Simulation summary

a mean-field microkinetic model on rev-vdW-DF2 (worse than guessing on published processes) predicts that thermal atomic layer deposition of W on W(110) from WCl$_6$ and NH$_3$, with WCl$_6$ dosed first (doses: 10 Pa for 2 s then 100 Pa for 10 s, with 5 s purges) (remark: this model missed its lab check; saturation is unsure, as dense layers rebuild the surface; no growth of W, with solid WCl4 favoured; that may be false, as this functional puts deposition too far uphill) has a net W atom uptake per ALD cycle at 100 °C of 0.00 atoms/nm².